| Compound | Symmetry | System | observed | Theory | Remark | Result |
|---|---|---|---|---|---|---|
| Mo4ZnAlC2 | P-6m2 | - | - | PET-MAD-S 1.6 (machine-learned potential) | - | formation enthalpy -0.08 eV per atom |
| SnGe5 | P3m1 | at 1.5 GPa | - | MS-B86bl | - | density of electronic states g(E) within roughly 0.2 eV on either side of the Fermi level 0.039 states/eV per atom |
| ferroelectric LiTaO3 | R3c | - | refractive index 2.18 (single crystal, at 633 nm, listed as n0) | HSE06+BSE | - | EB of the lowest-lying direct exciton 0.565 eV; E_opt (first bright exciton) 5.045 eV; real part of the complex refractive index at 589 nm with excitonic effects 2.282 |
| Cu2ScAlSe4 | I-42m | +1.5% equibiaxial strain in (001), other strain components zero | - | r2SCAN+D3(BJ)+SOC | - | E_strained − E_unstrained 4.904 meV per atom; mean in-plane stress σ∥ (positive = tensile) 2.259 GPa |
| kotulskite (PdTe) | P6_3/mmc | +2.4% equibiaxial strain in (10-10), other strain components zero | - | r2SCAN | without LO-TO splitting | top zone-centre optical mode 142 1/cm |
| Ti4PSb3 | Cmmm | - | - | PET-OMat-S (machine-learned potential) | - | Voigt–Reuss–Hill shear modulus 42.18 GPa; Young's modulus (Voigt–Reuss–Hill average) 110.2 GPa; ν_VRH 0.306; longitudinal sound speed in the polycrystalline material 5.008 km s⁻¹; vt (polycrystal) 2.647 km s⁻¹; elastic Debye temperature θD 323.1 K |
| BaCaCuIn | R3m | - | - | PBEsol | - | lowest Γ-point phonon frequency excluding acoustic modes (imaginary reported as negative) 68.09 1/cm |
| TiVWN3 | P-6 | - | - | MACE-MPA-0 (machine-learned potential) | without LO-TO splitting | top zone-centre optical mode 565 1/cm |